Simulation summary

Calculations on a sheet of BiSbS3 (+0.8% biaxial strain in its plane) with optB88-vdW yield a mean in-plane stress (σxx + σyy)/2 (negative in compression) of 0.767 N/m.

With GGA-PBEsol, we obtain for a two-dimensional structure of HfSeTe (in-plane εxx = εyy = +3%) a mean in-plane stress (σxx + σyy)/2 (negative in compression) of 1.649 N/m.